Simulation summary

compound; space group; system; theory; remark; result
wurtzite gallium nitride; -; scandium dopant on a gallium site adjacent to an interstitial fluorine atom, 0 charge state, S = 1/2, symmetry close to Cs; DD-PBE0 on HSE06 geometries; this charge is never the stable one; "net spin on all the F atoms 0.08 electrons; net spin on all the Ga atoms -0.01 electrons; net spin on all the N atoms 0.93 electrons; net spin on all the Sc atoms 0.00 electrons"
tetragonal strontium titanate; #140; fluorine dopant on an oxygen site adjacent to a magnesium dopant on a titanium site, charge state 0, S = 1/2, at the O site coordinated by 4 Sr and 2 Ti at an average distance of 2.49 Å, approximately C1 symmetry; DD-PBE0 on HSE06 geometries; "this charge is never the stable one; some of the distortion may be the host's own"; "net spin on all the F atoms 0.00 electrons; net spin on all the Mg atoms 0.00 electrons; net spin on all the O atoms 1.07 electrons; net spin on all the Sr atoms -0.01 electrons; net spin on all the Ti atoms -0.05 electrons"